Calculated properties

## Bi2AsSe (R-3m)
DFT-LDA results
electronic DOS in a window of about ±0.4 eV centered on the Fermi energy: 0.518 states/eV per atom

## Li2TiTeO6 (R3), substitutional Na on the Li site (3-fold site), 1/8 substitution
r2SCAN meta-GGA results
unit cell dimension a: 5.105 angstrom
unit cell dimension c: 13.36 angstrom
average distance from the dopant site to its 3 nearest neighbors: 2.131 angstrom
relative variation of the volume per atom: 2.012 %